{"compound": "monoclinic C3CdLi2Ti6", "space_group": "Cm", "method": "vdW-DF-C09", "remark": "doubtful: it includes the strain energy of another functional's geometry", "mixing enthalpy with respect to R3m LiTi2C and R3m CdTi2C [meV per atom]": -22.81}
{"compound": "orthorhombic ordered Ba0.5Sr0.5PtGe3", "space_group": "Amm2", "method": "r²SCAN", "mass density [g/cm^3]": 8.251, "average nearest-neighbor distance ⟨d_NN⟩ [Å]": 2.685, "lattice constant c [Å]": 10.17, "average nearest-neighbor distance around Ba (CN = 17) [Å]": 3.455, "average nearest-neighbor distance around Sr (CN = 17) [Å]": 3.445}